First-principles data

monoclinic Ta3W3C5 [Cm, No. 8] | DFT-PBEsol | DOS within ~0.4 eV of EF 0.392 states/eV per atom
PdNiSi2 [Pmn21], (100) surface, 6.8 Å film | DFT-PBE | electron work function 4.62 eV
zinc blende gallium bismuthide, neutral Bi_i, 32-atom host supercell | AM05 | DOS within ~0.4 eV of EF 0.152 states/eV per atom
rhombohedral ordered Si0.5Ge0.5 [R3m, No. 160], B_Si (next to 4 Si), 1/16 substitution | PET-MAD-S 1.6 (machine-learned potential) | energy of substitution 0.65 eV